La1 N2 W1 in P4/mmm; r²SCAN; ΔE_f: -1.18 eV/atom
V1 Zn1 Zr1 in Imm2; r²SCAN; magnetization M: 0.00 μB/atom
Sb1 Se4 Y1 in P2_1/c; r²SCAN+rVV10; average volume per atom: 24.1 Å^3/atom
L12 Ni3Ge in Pm-3m; PBEsol with the coupling to phonons; Sommerfeld coefficient: 6.49 mJ/(mol K²)
CrTiF7 in C2221; r²SCAN+U+rVV10; maximum atomic magnetic moment μ_max: 2.40 μ_B; magnetisation μ_0M: 0.00 T; energy of the lowest non-ferromagnetic order relative to the ferromagnetic state: -10.7 meV per magnetic atom
In1 Sb3 Sn1 Zn1(10-10) in P3m1; r²SCAN; E_surf: 0.46 J m-2
t-HfO2; r²SCAN; bulk modulus: 201 GPa; vs measured: HfO2 (PbCl2 type, Pnma): bulk modulus 340 GPa
Al1 Co4 Ga1 U4 in P4/m; r²SCAN; G: 32 GPa; Young's modulus (Y): 88 GPa
PbHgO3 in R-3c; r²SCAN; bulk modulus: 134 GPa
Be1 Ge2 P2 in I4_1/amd; r²SCAN+rVV10; magnetization M: 0.00 μB/atom
Mn1 N2 Nd1 in I-42d; r²SCAN (remark: 4f levels left out); calculated E_g: 0.00 eV
Al7 B1 Be4 O16 in P1; HSE; calculated E_g: 8.48 eV